- EtNH2 adsorbed on amorphous HfO2 with 6.7 OH per nm², coverage 0.84 per nm², intact: r2SCAN+rVV10 (remark: one small patch, and a learned potential made the glass) shortest bond from adsorbate N to surface Hf 2.44 Å, largest change in C–N bond distance upon adsorption 0.015 Å
- N(CH3)2 adsorbed on Hf/N-terminated HfN(100): rev-vdW-DF2 (remark: the program warned about an electronic state) shortest N–Hf bond length between adsorbate and surface 2.09 Å, intramolecular C–H bond length of the adsorbed species 1.11 Å, intramolecular C–N bond length of the adsorbed species 1.45 Å